Computed values

Within RPBE, Ru diffusion along the Σ5 (210)[001] symmetric tilt grain boundary in fcc Cu (remark: the same calculation in r2SCAN missed its lab check) is found to have a migration barrier of the pair of substitutional Ru and a vacancy on Cu sites (along [001]) of 0.52 eV, a migration barrier of the pair of substitutional Ru and a vacancy on Cu sites (along [1-20]) of 0.63 eV, a migration barrier of the Ru interstitial or interstitialcy (along [001]) of 0.93 eV and a migration barrier of the Ru interstitial or interstitialcy (along [1-20]) of 1.21 eV.